ScPd4Ga (C2/m) | r²SCAN | elastic constant (C11): 195 GPa | elastic constant (C12): 146 GPa | elastic constant (C13): 106 GPa | elastic constant (C22): 177 GPa | elastic constant (C23): 139 GPa | elastic constant (C33): 210 GPa
ordered GeSe0.75S0.25 (P-1, triclinic) | r2SCAN+rVV10 | elastic constant (C24): -0.5 GPa | elastic constant (C25): 0.0 GPa | elastic constant (C26): 8.8 GPa | elastic constant (C34): -0.4 GPa | elastic constant (C35): 0.1 GPa | elastic constant (C36): 1.5 GPa
C10H10N6 (P-1, triclinic) | r2SCAN+rVV10 | elastic constant (C44): 8.8 GPa | elastic constant (C55): 4.5 GPa | elastic constant (C66): 6.1 GPa | elastic constant (C14): -0.2 GPa | elastic constant (C15): -3.3 GPa | elastic constant (C16): -2.1 GPa
BaSrPd2In2 (P-3m1, trigonal) | r²SCAN | elastic constant (C11): 73.9 GPa | elastic constant (C12): 69.7 GPa | elastic constant (C13): 35.1 GPa | elastic constant (C33): 35.8 GPa | elastic constant (C44): 12.3 GPa | elastic constant (C14): 1.8 GPa
TaRu7 (P-6m2, hexagonal) | r²SCAN | elastic constant (C11): 510 GPa | elastic constant (C12): 215 GPa | elastic constant (C13): 195 GPa | elastic constant (C33): 591 GPa | elastic constant (C44): 166 GPa
Rh6AuIn5 (Cmmm) | r²SCAN | elastic constant (C44): 93.7 GPa | elastic constant (C55): 94.2 GPa | elastic constant (C66): 40.7 GPa
Mg2ZnInGa (P21/m, monoclinic) | r²SCAN | elastic constant (C11): 82.6 GPa | elastic constant (C12): 38.5 GPa | elastic constant (C13): 36.9 GPa | elastic constant (C22): 72.4 GPa | elastic constant (C23): 44.0 GPa | elastic constant (C33): 73.9 GPa
Ba2ZnSn2 (C2/m, monoclinic) | r²SCAN | elastic constant (C11): 63.7 GPa | elastic constant (C12): 22.2 GPa | elastic constant (C13): 13.7 GPa | elastic constant (C22): 62.3 GPa | elastic constant (C23): 17.5 GPa | elastic constant (C33): 75.9 GPa